Compound & Symmetry & Method & Result \\
\hline
Pd$_2$CuO$_5$ & C2/c & r2SCAN & formation energy -0.46 eV/atom \\
FeB$_4$O$_7$ & P2$_1$/m & r2SCAN+U & mean spins with what they induce (Fe) 4 μB \\
RhCs$_3$O$_3$ & Cmcm & r2SCAN+rVV10 & mean electron effective mass 2.40 m_e \\
YBiO4 & C2/c & r2SCAN with spin–orbit coupling & valence spin splitting 0.00 meV; valence spin splitting coefficient α 0.00 eV Å; conduction spin splitting 0.00 meV; conduction spin splitting coefficient α 0.00 eV Å \\
Ir$_3$Rh$_3$Ti$_2$ & Pmmm & r2SCAN & formation energy -0.73 eV/atom \\
Co$_5$Hf$_4$Sc & P4/mmm & r2SCAN & plasma frequency 3.93 eV; rms Fermi velocity 5.11 ×10⁵ m/s; resistivity times mean free path 17.0 ×10⁻¹⁶ Ω m²; lowest plasma frequency 3.77 eV; highest plasma frequency 4.01 eV; resistivity times mean free path along best axis 15.9 ×10⁻¹⁶ Ω m² \\
Sc3Ru2PdGa3 & P-62m & r2SCAN & states at the Fermi level 0.64 per eV per atom \\
Fe3Co & C2/m & r2SCAN & plasma frequency 6.02 eV; rms Fermi velocity 6.85 ×10⁵ m/s; resistivity times mean free path 11.2 ×10⁻¹⁶ Ω m²; lowest plasma frequency 5.64 eV; highest plasma frequency 6.27 eV; resistivity times mean free path along best axis 10.3 ×10⁻¹⁶ Ω m² \\